Computed values

Compound & Space group & Case & Functional & Remark & Result \\
\hline
zinc-blende CdS & F-43m, #216 & W(i) center & r2SCAN with HSE06 band edges & a lower state may be missing; a further charge may be stable & highest stable charge 4 e; lowest stable charge 0.00 e \\
zinc-blende GaP & F-43m, #216 & As(i) center & DD-RSH-CAM & a lower state may be missing; a charge may not be stable; a further charge may be stable; the guest may have taken a host atom's site; this method missed its lab check & highest stable charge 3 e \\
diamond cubic Si & Fd-3m & interstitial Cu & DD-RSH-CAM & a lower state may be missing; this method missed its lab check & highest stable charge 1 e; lowest stable charge 0.00 e \\
rutile MgF2 & P42/mnm & S on F's site & hybrid DFT (HSE06) & a lower state may be missing; a charge may not be stable; the carriers may be the host's own; a further charge may be stable; not checked against measurements & highest stable charge 5 e \\
C & Fd-3m, #227 & Co(C) center & hybrid DFT (HSE06) & this method missed its lab check & highest stable charge 1 e; lowest stable charge -2 e \\
gamma-InSe & R3m, #160 & Ta(i) center & r2SCAN+rVV10 with HSE06 band edges & a lower state may be missing; a charge may not be stable & highest stable charge 3 e \\
h-BN & P63/mmc & P on N's site & DD-RSH-CAM & - & highest stable charge 1 e; lowest stable charge -2 e \\
zinc-blende ZnTe & - & Sn(Zn) center & r2SCAN+rVV10 with HSE06 band edges & a further charge may be stable & highest stable charge 2 e \\
monoclinic ZrO2 & P2_1/c, #14 & Ni(i) center & DD-RSH-CAM & a lower state may be missing; a further charge may be stable; the carriers may be the host's own; a charge may not be stable; this method missed its lab check & highest stable charge 4 e \\
α-quartz GeO2 & P3121 & interstitial Cu & r2SCAN with HSE06 band edges & a lower state may be missing; a further charge may be stable & highest stable charge 2 e; lowest stable charge 0.00 e \\
GeSi3 & P-4m2 & In on Ge's site, an ordered alloy & r2SCAN with HSE06 band edges & this method missed its lab check & highest stable charge 0.00 e; lowest stable charge -1 e \\
HfZrO4 & P-1 & Bi on Hf's site, an ordered alloy & r2SCAN with HSE06 band edges & a further charge may be stable; this method missed its lab check & highest stable charge 1 e; lowest stable charge -1 e \\